First-principles data

Crystal, Space group, System, Method, Remark, Result
bare Ru(10-10) slab, -, "reaction aniline → C6H6N* + H* (by C-H scission), 0.92 nm² supercell", r2SCAN+rVV10, this method missed its lab check on barriers; r2SCAN+rVV10's magnetism here may be an artefact, energy barrier with respect to the adsorbed state 0.29 eV; ΔE‡ relative to the separated reactants -2.87 eV
a 2-atom Rh cluster on bare RuO2(110), -, "lowest form found, unreacted with the surface", GGA-PBEsol, the same calculation in r2SCAN+rVV10 missed its lab check; includes a change of the slab's own moment; the slab's magnetism may be an artefact, "energy gain per atom on clustering of isolated adatoms (positive if clustering is favourable) 0.58 eV; adatom detachment energy (one atom, final state an isolated adatom) 1.16 eV"
wurtzite gallium mononitride, -, "Pt_i center, lowest formation energy configuration for each q", r²SCAN, not checked against measurements, charge-state transition level (1+/2+) referenced to the VBM 0.25 eV; pressure coefficient of the (+2/+1) transition level relative to the valence band maximum -1 meV/GPa; rate of change with pressure of EC − ET for the (+2/+1) level 37 meV/GPa
theta-aluminum(III) oxide, -, "V_O–V_Al complex, charge +1, spin 1, on the Al site with 4 O at a mean 1.77 Å and the O site with 3 Al at a mean 1.83 Å, about C1 symmetry, nucleus: O with 2 Al at 1.89 to 1.90 Å, with the most spin", r2SCAN on HSE06 geometries, in a test radical the isotropic part was over 25% off the all-electron value, "Fermi contact hyperfine coupling a_iso of ¹⁷O -50.6 MHz; axial component of the ¹⁷O hyperfine tensor, (A∥ − A_iso)/2 -64.7 MHz"
rutile germanium(IV) oxide, #136, "W_Ge center, lowest formation energy configuration for each q", DD-r2SCAN, not checked against measurements, "relaxation volume in charge state +1 with the Fermi level at the valence band maximum 5.9 Å3; relaxation volume of the defect with charge +1, electron chemical potential at the CBM 14.2 Å3"
alpha-quartz silicon(IV) oxide, #154, "Ge_Si–C_Si complex, charge -1, spin 1/2, about C1 symmetry, nucleus: Si with 4 O at 1.58 to 1.63 Å, 3.25 Å from the atom with the most spin", DD-PBE0 on HSE06 geometries, this charge is never the stable one, spin-up minus spin-down electron count in the atom's Voronoi cell 0.005 electrons
reaction BaCl(g) + e⁻ → Ba⁺(g) + Cl⁻(g) + e⁻, -, -, ωB97M-V//ωB97X-D3(BJ), not checked against measurements, 0 K thermochemical threshold energy 6.21 eV
the gas-phase reaction Ru(C2H4)(CO)4 → Ru(C2H4)(CO)3 + CO, -, -, a collision-limit estimate on r2SCAN-D4//PBE0-D3(BJ), not checked against measurements, log₁₀ of the upper-bound high-pressure-limit rate coefficient in s⁻¹ at 200 °C 1.7; log₁₀ of the upper-bound high-pressure-limit rate coefficient in s⁻¹ at 300 °C 4.6; log₁₀ of the upper-bound high-pressure-limit rate coefficient in s⁻¹ at 400 °C 6.7
added Ir atom in a-Ir45Ta55, -, "relaxation started from the biggest holes in the network, averaged over sites", r²SCAN, this method missed its lab check; a learned potential made the glass; single hops understate the barrier to diffusion, lowest single-hop migration barrier 1.63 eV
"bare CoSi2(111), ending in a Si-Co-Si trilayer", -, "Ti atom (bonded to 4 Cl, and to Co and 2 Si of the surface) of intact adsorbed TiCl4, coverage 0.91 per nm²", RPBE ΔSCF on r2SCAN+rVV10 geometries, "its lab check passed, but had no case like this; its calibration, in a metal, may not carry over; at best metastable, as a reacted form is lower; less sure for a transition metal in a compound", "Ti 2p3/2 core-level binding energy (CLBE, Fermi-level reference, aligned to one measured peak) 455.21 eV"
reaction BH2(OH)(g) → BH(OH)(g) + H(g), -, -, CCSD(T)//ωB97X-D3(BJ), not checked against measurements, bond dissociation energy D_0 4.42 eV
gas-phase dissociation PH2(OEt) → PH2 + OEt, -, -, PBE0-D3(BJ)//ωB97X-D3(BJ), not checked against measurements; a structure keeps a stray imaginary mode, bond dissociation energy D_0 3.16 eV
reaction Ti(CH3CH(CH3)O)4* → Ti(CH3CH(CH3)O)3(CH3C(CH3)O)* + H* on Si-terminated C54-TiSi2(111), -, -, r2SCAN+rVV10//rev-vdW-DF2, this method puts whole depositions too far uphill, "energy change of the surface reaction, each species adsorbed on its own 0.63 eV"
reaction YCl2I(g) → YClI(g) + Cl(g), -, -, PBE0-D3(BJ)//ωB97X-D3(BJ), not checked against measurements, bond dissociation energy D_0 5.26 eV
AlHMe2 adsorbed on β-Si3N4(0001) with 6.0 NH2 and 6.0 NH per nm², -, "non-dissociative adsorption, θ = 0.67 nm⁻²", rev-vdW-DF2//r2SCAN+rVV10, "not checked against measurements; counts from the monomer, though the vapour can be largely dimers", Ead (negative values indicate attraction to the surface) -1.45 eV
reaction TiF(a) → Ti(a) + F(a) on TiN(100) with a mixed N/Ti termination, -, -, optB88-vdW//rev-vdW-DF2, the same calculation in rev-vdW-DF2 missed its lab check, activation energy from the adsorbed reactant 1.24 eV